* aqueous hydrolysis of the germanium model compound GeH₂(GeH₃)-GeH₃ at the Ge-Ge bond, model with 4 extra explicit waters, reacting directly in pure water without forming an adduct: r²SCAN-D4/SMD//B3LYP-D4 (remark: this method missed its lab check; in ωB97M-V/SMD it lies below a neighboring minimum, so is no barrier from that side) G_rel of the 2nd TS (H transfer, 25 °C, reference: reactants at infinite separation) 145.0 kJ/mol